Simulation summary

Pd2AgSn2 (space group P-3m1, no. 164) by AM05 → density of states within about 0.2 eV of the Fermi level 0.301 states/eV per atom
ordered BeCdSe0.5S1.5 (space group Pm, no. 6) by LDA → theoretical band gap 1.76 eV